Calculated properties

Y4AuCSb in Cmcm; r2SCAN meta-GGA; volume-normalized absorption cross section of a small nanosphere in water (400–700 nm) 16 μm²/μm³; volume-normalized absorption cross section of a small nanosphere in water (700–1350 nm) 7.1 μm²/μm³
CaNi2In5 in Immm; r2SCAN meta-GGA; enthalpy of formation -0.28 eV atom⁻¹
monoclinic CoZr$_4$Ge$_3$ in Pm, no. 6; r2SCAN meta-GGA; volume per atom 18.4 Å³/atom
rhombohedral HfDy$_3$Rb$_3$S$_8$ in R$\bar{3}$m, no. 166; r²SCAN+rVV10; d$_{NN}$(Hf–S) 2.58 angstrom; d$_{NN}$(Dy–S) 2.72 angstrom; d$_{NN}$(Rb–S) 3.29 angstrom
tetragonal IrFe$_3$Sr$_4$O$_{12}$ in P4/m, no. 83; r²SCAN+U; 300 K effective density of valence-band states N$_V$ 3e+19 per cm³; separation of the two highest valence bands in the VBM spin channel 0.08 eV; ΔE to VB top of opposite spin 0.22 eV
La5Pt4Au in Immm; r2SCAN meta-GGA; La 5d partial density of states at the Fermi level per eV per La atom 0.53; La 4f partial density of states at the Fermi level per eV per La atom 0.078; Pt 5d partial density of states at the Fermi level per eV per Pt atom 0.054; Au 5d partial density of states at the Fermi level per eV per Au atom 0.025
monoclinic Zr$_2$ScYAs$_4$ in P2/m, no. 10; r2SCAN meta-GGA; d$_{NN}$(Zr–As) 2.72 angstrom; d$_{NN}$(Sc–As) 2.77 angstrom; d$_{NN}$(Y–As) 2.82 angstrom
orthorhombic SnGa$_2$Ca$_2$ in Cmmm, no. 65; r2SCAN meta-GGA; mean Bader atomic volume of calcium 14.5 Å3; mean Bader atomic volume of gallium 26.0 Å3; mean Bader atomic volume of tin 38.1 Å3